Computed values

GGA-PBEsol run on rhombohedral Cr2S3, P(S), 1 out of 18 finished: substitution energy = 1.25 eV
PET-OMat-S+D3(BJ) (machine-learned potential) run on GaAl2B3N3P3 (P-62m), Pb(Al), 1 out of 6 finished: substitution energy = 4.09 eV
GGA-PBE run on CuZrSi2 (P4/nmm), Ge(Si) (8-fold site), 1 out of 16 (remark: doubtful: it includes the strain energy of another functional's geometry) finished: substitution energy = 0.07 eV
r²SCAN run on La5Sb3 (P63/mcm), As substituting for Sb, 1 in 12 finished: substitution energy = -0.16 eV